DFT results

formula & symmetry & method & average electron effective mass [m0] \\
\hline
KBSi2O6 & P212121 & r2SCAN & 0.52 \\